First-principles data

Within DFT (PBEsol), FeCo2PdB4 [P-1, No. 2] is found to have a DOS within ~0.4 eV of EF of 0.446 states/eV per atom and a mixing energy relative to CoPdB2 and FeCoB2 in the P21/c structure of -3.893 meV/atom.
Within PBE0, Sb substituting for V (4-fold site) in Sc2VO5 [I-4] (1 in 5) (remark: doubtful) is found to have a computed largest energy gap near the Fermi level of 1.852 eV.
Cu4ZnCdAl2Te8 [Amm2, No. 38] was studied in DFT (r2SCAN), where its mean interatomic distance between cadmium and its 4 nearest neighbouring atoms equals 2.794 angstrom.
Within DFT (PBEsol), perovskite gadolinium scandate is found to have a magnetic moment per atom of 1.4 μB/atom.
Ir2Rh [P-3m1, No. 164] was studied in OFR2, where its DOS within ~0.2 eV of EF equals 1.025 states/eV per atom and its mean Fermi velocity ⟨vF⟩ equals 6.126 10⁵ m/s.
Within hybrid DFT (HSE06), Nb3Ni2 [I4/mmm, No. 139] is found to have a DOS within ~0.4 eV of EF of 0.687 states/eV per atom.
Within DFT (r2SCAN), the (010) Pt3Pd2Ga surface [C2/m, No. 12] (thickness t = 4.2 Å) is found to have a nearest-neighbor distance averaged over all atoms of 2.618 angstrom, a film thickness (nucleus to nucleus) of 2.921 angstrom and a smallest interatomic separation of 2.563 angstrom.
Ir substituting for Ga (site 1 of 2) in GaSe [P-6m2] (1 in 16) was studied in rVV10, where its computed energy of the lowest unoccupied state relative to the highest occupied state equals 0.000 eV.
Within optB86b-vdW, the (110) NiAl4 surface [I4/mmm, No. 139] (thickness t = 3.9 Å) is found to have a WF of 4.6 eV.
TiRh5Ga4 [P4/mmm, No. 123] was studied in DFT (r2SCAN), where its lattice constant a equals 2.952 angstrom, its cell parameter along the c axis equals 15.81 angstrom, its theoretical density equals 10.14 g/cm³, its nearest-neighbor distance averaged over all atoms equals 2.596 angstrom and its smallest interatomic separation equals 2.575 angstrom.
Within DFT (LDA), Nb4BC7 [P-6m2, No. 187] is found to have a DOS within ~0.4 eV of EF of 0.367 states/eV per atom.
the (10-10) La3CSb surface [P63/mmc, No. 194] (thickness t = 12.1 Å) was studied in hybrid DFT (HSE06), where its computed band gap Eg equals 0.0 eV.
the (010) Li2TlCl3 surface [Immm, No. 71] (thickness t = 10.2 Å) was studied in mBEEF (remark: doubtful: it includes the strain energy of another functional's geometry), where its surface energy σ equals 0.1 J/m^2.
Within rev-vdW-DF2, a sheet of tolbachite (CuCl2) [C2/m] (3 layers) is found to have a DOS within ~0.2 eV of EF of 0.405 states/eV per atom, a DOS spin polarization near EF of -15.16 % and a maximum spin magnetic moment on a single atom of 0.461 Bohr magnetons.
Within DFT (PBEsol), FePtNi2 [Pm, No. 6] is found to have a magnetic moment per atom of 1.1 μB/atom.
MgTi2Pt2 [P4/mbm] was studied in r2SCAN+SOC, where its DOS within ~0.4 eV of EF equals 0.627 states/eV per atom.
Within optPBE-vdW, Pb substituting for Ag (next to 6 Al and 3 Y) in YAgAl [P31m] (1 in 9) is found to have a DOS within ~0.4 eV of EF of 0.515 states/eV per atom.
Within hybrid DFT (HSE06), the (110) surface of Nb2Mo3 [P4/mmm] (9.0 Å film) is found to have a WF of 4.4 eV.
Within HISS, Bi_Si (4-fold site) in Y2Ni4AlSi3 [C222, No. 21] (on 1 of 9 sublattice sites) is found to have a DOS within ~0.4 eV of EF of 0.373 states/eV per atom.
Ca2ZrSnP2N2 [P2/m] was studied in DFT (PBEsol), where its mean atomic volume equals 18 A^3/atom.
Within mBEEF, TaWCo3 [Cc] (remark: doubtful: it includes the strain energy of another functional's geometry) is found to have a ΔHf of 0.0 eV per atom.
H_i (q = 0) in Ag6TeO8 [R-3, No. 148] (simulation box of 30 atoms) was studied in HSEsol, where its DOS within ~0.4 eV of EF equals 0.243 states/eV per atom.
Within optPBE-vdW, Sr3Ca5Ni2S12 [R32, No. 155] is found to have an electron band mass of 0.51 m0.
the (11-20) HfTiN surface [P3m1, No. 156] (thickness t = 9.3 Å) was studied in hybrid DFT (HSE06), where its DOS within ~0.2 eV of EF equals 0.439 states/eV per atom.
the (11-20) InGa4As3Sb2 surface [R3m, No. 160] (thickness t = 8.4 Å) was studied in DFT (PBEsol), where its IP equals 4.8 eV.
Within hybrid DFT (HSE06), the (11-20) MgPbSnSe3 surface [P3m1, No. 156] (thickness t = 6.2 Å) is found to have a nearest-neighbor distance averaged over all atoms of 2.645 angstrom, a film thickness (nucleus to nucleus) of 4.411 angstrom and a smallest interatomic separation of 2.483 angstrom.
B_C (next to 6 W) in NbW2C3 [P-6m2, No. 187] (on 1 of 12 sublattice sites) was studied in optB88-vdW, where its DOS within ~0.4 eV of EF equals 0.466 states/eV per atom.
V_Y (q = 0) in Y2ZrInO [P4/mmm, No. 123] (30-atom supercell, elemental reference states) was studied in DFT (r2SCAN), where its energy of formation equals 1.3 eV.
Hf_Sc in MgScCrS4 [Imma, No. 74] (on 1 of 4 sublattice sites) was studied in r2SCAN+rVV10, where its substitutional energy equals 1.2 eV.
Within rev-vdW-DF2+U, an isolated sheet of UO2Br [Cmcm, No. 63] (2 monolayers) is found to have an IP of 7.5 eV.
the (100) InAl4N5 surface [I-4, No. 82] (thickness t = 3.5 Å) was studied in DFT (LDA) (remark: doubtful: it includes the strain energy of another functional's geometry), where its surface energy σ equals 3.4 J/m^2.
Within hybrid DFT (HSE06), the (11-20) Au5CuSn6 surface [P-31m, No. 162] (thickness t = 7.4 Å) (remark: doubtful) is found to have a DOS within ~0.2 eV of EF of 0.482 states/eV per atom.